Relaxed structures from a DFT study of Cd on In's site in In3AlAs4 (P-43m)

They can include metastable forms and reference structures, such as a clean host or a free molecule. Learned potentials proposed many of the starting structures, and made any amorphous part.

A periodic cell (Al6As24CdIn17, net moment 1 μB), relaxed in DD-RSH-CAM with forces of up to 0.11 eV/Å left:
48
Lattice="-5.9727 -5.9727 5.9727 -5.9727 5.9727 5.9727 -5.9727 0 -11.9455" pbc="T T T"
In -8.912 -0.006 -8.937
As -7.353 1.415 -7.39
In -8.983 -3.016 -5.974
Al -5.984 -0.025 -5.955
In -8.919 2.957 -5.984
Al -11.916 5.947 -5.996
As -10.547 -4.558 -4.562
As -13.331 -1.396 -4.572
As -10.502 1.435 -4.55
As -7.421 -1.452 -4.536
As -4.541 1.415 -4.539
Cd -11.936 -2.994 -2.993
In -5.985 -2.992 -2.97
In -14.898 -0.013 -3.001
In -8.973 -0.012 -2.984
In -2.98 -0.009 -2.991
In -11.937 2.982 -2.991
As -16.452 -1.45 -1.445
As -10.544 -1.396 -1.41
As -4.543 -1.429 -1.429
As -13.37 1.435 -1.431
As -7.394 1.424 -1.433
As -10.511 4.539 -1.424
In -8.988 -2.99 -0.016
Al -11.942 0.025 0.021
Al -5.962 -0.001 0.004
In -8.95 2.977 -0.006
As -13.363 -1.431 1.434
As -7.404 -1.434 1.42
As -10.509 1.447 1.449
As -4.508 1.419 1.428
As -7.391 4.539 1.422
In -11.933 -2.989 2.986
In -5.967 -2.992 2.979
In -14.96 -0.006 2.956
In -8.949 0.001 2.985
In -5.942 2.983 2.96
As -7.387 -4.56 4.532
As -10.5 -1.429 4.549
As -4.539 -1.43 4.531
As -13.394 1.42 4.536
As -7.389 1.449 4.518
Al -5.959 0.025 5.945
In -8.916 -2.991 5.978
Al -11.945 -0.001 5.966
In -8.955 2.977 5.967
As -10.508 1.424 7.396
As -7.391 4.537 7.388

A periodic cell (Al6As24CdIn17, charge -1), relaxed in DD-RSH-CAM:
48
Lattice="-5.9727 -5.9727 5.9727 -5.9727 5.9727 5.9727 -5.9727 0 -11.9455" pbc="T T T"
In -8.936 0.001 -8.926
As -10.516 -1.431 -7.394
As -7.376 1.423 -7.403
In -8.98 -3.022 -5.959
Al -6.005 -0.01 -5.965
In -8.937 2.95 -5.987
As -13.353 -1.424 -4.554
As -10.538 -4.551 -4.542
As -7.422 -1.444 -4.528
As -10.513 1.429 -4.54
As -4.542 1.421 -4.546
As -13.37 4.545 -4.546
Cd -11.941 -2.979 -2.987
In -5.988 -2.982 -2.969
In -8.978 -0.013 -2.959
In -2.984 0.002 -2.987
In -11.942 2.985 -2.986
As -16.464 -1.441 -1.444
As -10.534 -1.421 -1.419
As -4.543 -1.425 -1.422
As -13.372 1.431 -1.432
As -7.392 1.435 -1.434
As -10.517 4.548 -1.425
In -8.981 -2.961 -0.011
Al -17.885 -0.011 -0.006
Al -11.925 0.007 0.001
Al -5.967 0.011 0.01
In -8.961 2.984 -0.006
As -13.371 -1.432 1.421
As -7.398 -1.43 1.434
As -10.518 1.448 1.449
As -4.515 1.426 1.43
As -7.399 4.545 1.423
In -11.941 -2.982 2.975
In -5.971 -2.984 2.997
In -14.949 0 2.953
In -8.956 0.005 2.987
In -5.951 2.991 2.969
As -7.399 -4.552 4.547
As -10.518 -1.426 4.541
As -13.398 1.427 4.543
As -7.395 1.449 4.525
In -8.936 -2.962 5.981
Al -11.95 0.011 5.966
Al -5.99 0.006 5.973
In -8.954 2.985 5.977
As -10.519 1.434 7.406
In -8.933 -0.014 8.932

A periodic cell (Al6As24CdIn17, charge +3), relaxed in DD-RSH-CAM with forces of up to 0.27 eV/Å left:
48
Lattice="-5.9727 -5.9727 5.9727 -5.9727 5.9727 5.9727 -5.9727 0 -11.9455" pbc="T T T"
As -7.436 -1.425 -10.435
As -10.525 4.554 -7.382
As -7.494 1.387 -7.212
In -8.91 -2.81 -6.036
Al -5.877 0.052 -5.952
In -9.087 2.963 -5.899
As -7.226 -1.436 -4.591
As -10.629 1.402 -4.486
As -4.539 1.467 -4.494
As -10.196 -4.092 -4.124
In -8.926 -0.041 -3.179
Cd -12.575 -3.037 -3.01
In -2.962 0.01 -2.978
In -11.929 3.033 -2.924
In -6.011 2.97 -2.93
As -9.903 -2.473 -2.416
As -7.496 1.351 -1.469
As -4.506 -1.375 -1.39
As -13.438 1.463 -1.447
As -10.497 4.578 -1.411
In -8.871 -3.178 0.011
Al -6.002 0.014 -0.018
In -8.937 3.007 -0.035
Al -12.313 0.371 0.374
As -13.426 -1.475 1.437
As -7.475 -1.416 1.351
As -10.444 1.433 1.436
As -4.579 1.444 1.428
As -7.402 4.555 1.428
In -5.998 -2.93 2.929
In -8.967 -0.052 3.015
In -3.037 0.053 3.003
In -11.831 3.019 3.022
In -6.011 2.988 2.978
In -14.808 -0.028 3.122
As -7.408 -4.455 4.537
As -10.545 -1.447 4.544
As -4.609 -1.381 4.529
As -7.439 1.45 4.52
As -13.17 1.382 4.562
Al -6.242 5.787 5.785
Al -6.032 0.042 5.939
In -9.017 -2.978 5.983
In -8.961 2.991 5.979
Al -11.861 -0.029 6.056
As -7.496 -1.321 7.338
As -10.516 1.478 7.432
In -9.02 0.022 8.952

A periodic cell (Al6As24CdIn17, charge +2, net moment 1 μB), relaxed in DD-RSH-CAM with forces of up to 0.11 eV/Å left:
48
Lattice="-5.9727 -5.9727 5.9727 -5.9727 5.9727 5.9727 -5.9727 0 -11.9455" pbc="T T T"
As -7.442 -1.43 -10.424
As -10.528 4.562 -7.361
As -7.516 1.35 -7.241
In -8.927 -2.834 -5.958
Al -5.866 0.052 -5.988
In -9.07 2.953 -5.906
As -7.204 -1.421 -4.607
As -10.609 1.405 -4.478
As -4.521 1.482 -4.54
As -10.269 -4.063 -4.056
In -8.886 -0.047 -3.178
Cd -12.601 -3.011 -2.994
In -2.984 0.008 -3.013
In -5.989 2.967 -2.963
In -11.919 3.027 -2.916
As -10.036 -2.308 -2.302
As -7.464 1.362 -1.472
As -4.503 -1.386 -1.402
As -13.44 1.478 -1.425
As -10.464 4.588 -1.44
In -8.929 3.004 -0.051
In -8.846 -3.149 -0.05
Al -5.985 0.015 -0.015
Al -12.284 0.34 0.335
As -7.46 -1.418 1.35
As -13.41 -1.471 1.425
As -10.451 1.436 1.42
As -4.566 1.431 1.44
As -7.397 4.542 1.425
In -6.008 -2.944 2.936
In -8.962 -0.049 2.997
In -3.065 0.008 3.041
In -11.856 3.01 3.021
In -5.994 2.993 2.982
In -14.81 0.027 3.078
As -7.422 -4.487 4.527
As -10.521 -1.467 4.532
As -7.427 1.445 4.519
As -4.627 -1.427 4.563
As -13.158 1.355 4.573
Al -6.251 5.792 5.807
In -9.001 -2.991 5.985
Al -11.852 -0.061 6.034
Al -6.023 0.04 5.955
In -8.96 2.982 5.979
As -7.522 -1.305 7.331
As -10.529 1.466 7.424
In -9.023 0.038 8.972

A periodic cell (Al6As24CdIn17, charge +1), relaxed in DD-RSH-CAM with forces of up to 0.12 eV/Å left:
48
Lattice="-5.9727 -5.9727 5.9727 -5.9727 5.9727 5.9727 -5.9727 0 -11.9455" pbc="T T T"
As -7.412 1.371 -7.373
In -9.005 -3.01 -5.972
Al -5.969 -0.043 -5.959
In -8.939 2.985 -5.979
As -10.57 -4.581 -4.551
As -7.439 -1.45 -4.543
As -10.516 1.432 -4.547
As -4.551 1.412 -4.543
Cd -11.949 -2.992 -3.005
In -5.997 -2.992 -2.977
In -8.98 -0.012 -2.987
In -2.987 -0.017 -2.995
In -11.955 2.982 -2.987
In -5.975 2.962 -2.985
As -10.577 -1.394 -1.4
As -4.556 -1.429 -1.44
As -13.399 1.437 -1.435
As -7.414 1.417 -1.428
As -10.517 4.529 -1.431
In -8.995 -3.004 -0.023
Al -11.975 0.038 0.02
Al -5.982 -0.014 -0.016
In -8.963 2.973 0.002
As -13.363 -1.436 1.439
As -7.428 -1.423 1.408
As -10.529 1.443 1.443
As -4.549 1.408 1.41
As -7.401 4.538 1.421
In -2.967 -0.022 2.948
In -5.99 -2.99 2.954
In -14.96 -0.012 2.965
In -8.978 -0.011 2.979
In -5.966 2.972 2.957
As -7.389 -4.56 4.529
As -4.56 -1.428 4.534
As -13.4 1.417 4.533
As -7.414 1.435 4.514
As -4.528 4.514 4.515
As -10.523 -1.435 4.554
Al -5.968 0.033 5.943
Al -5.954 5.935 5.94
In -8.936 -3.019 5.969
Al -11.966 -0.001 5.967
In -8.973 2.973 5.953
As -7.405 -1.386 7.362
As -10.532 1.428 7.383
As -7.399 4.523 7.369
In -8.967 0.006 8.94
